Formula, System, Method, Remark, Result
silicon (100)-(2×1) with a single hydrogen on each dimer atom, "etch step (*Si)2(*SiH)SiH + H2O(g) → (*Si)(*SiH)SiH(OH) + *SiH (H2O breaking the Si-Si back bond), 1.18 nm² supercell", ωB97M-V//r2SCAN+rVV10, r2SCAN+rVV10 missed its lab check on barriers, activation barrier (from the adsorbed state) 1.72 eV; transition-state energy (relative to the separated reactants) 1.45 eV; reverse barrier 1.56 eV; overall barrier (largest rise from any state to a later one) 1.72 eV
clean (001) surface of silicon with 2×1 periodicity, "reaction SnH4(g) → SnH3* + H* (dissociative adsorption; SnH3 goes to the Ge atom and H to the Si atom) at the two atoms of one dimer (bare Si and bare Ge), 2.36 nm² supercell", RPBE//r2SCAN+rVV10, r2SCAN+rVV10 missed its lab check on barriers; a barrierless path may exist, activation barrier (from the adsorbed state) 0.10 eV; transition-state energy (relative to the separated reactants) -0.13 eV; reverse barrier 1.47 eV
α-quartz SiO2(0001) with 9.7 geminal silanols per nm², "etch step (*O)2SiF2 + PF5(g) → (*O)SiF3 + *OPF4 (PF5 breaking the Si-O back bond), 1.44 nm² cell", RPBE//r2SCAN+rVV10, r2SCAN+rVV10 missed its lab check on barriers, activation barrier (from the adsorbed state) 4.31 eV; transition-state energy (relative to the separated reactants) 4.40 eV; reverse barrier 0.67 eV; overall barrier (largest rise from any state to a later one) 4.40 eV
β-Si3N4(0001) with 6.0 OH and 6.0 NH per nm², "reaction O-H* + RuCpEt(CO)2 → O-RuEt(CO)2* + CpH (RuCpEt(CO)2 = dicarbonyl(cyclopentadienyl)(ethyl)ruthenium), 1.50 nm² cell", optB88-vdW//r2SCAN+rVV10, r2SCAN+rVV10 missed its lab check on barriers; the slab has a lower form, activation barrier (from the adsorbed state) 1.55 eV; transition-state energy (relative to the separated reactants) 0.73 eV